Calculated properties

reaction MoH2Cp2(g) + 10 H2O(g) → Mo(s) + 10 CO(g) + 16 H2(g) by r2SCAN+rVV10//rev-vdW-DF2 (remark: this method missed its lab check, putting depositions too far uphill) -> ZPE-uncorrected reaction energy (electronic energies only) 17.53 eV, ΔrG at 200 °C, pi = 1 bar for every gas 4.79 eV, ΔrG at 300 °C, pi = 1 bar for every gas 2.81 eV, ΔrG at 400 °C, pi = 1 bar for every gas 0.79 eV
gallium zinc oxide (amorphous, 1 Ga per 2 Zn), O atom (of a hydroxyl; neighbours Ga at 1.97 Å (which has 4 O), Zn at 1.98 Å (4 O); H at 0.979 Å; 0.98 Å from the defect) at interstitial H (charge +1; as a hydroxyl; nearest metals Zn at 2.3 Å, Ga at 2.4 Å, Ga at 2.8 Å, Zn at 3.0 Å and Zn at 3.1 Å) by HSE06 on r2SCAN geometries (remark: such values missed their lab check; a learned potential made the glass; includes a lasting rearrangement of the glass) -> NQCC C_Q for ¹⁷O 6.75 MHz, quadrupolar asymmetry parameter ηQ 0.65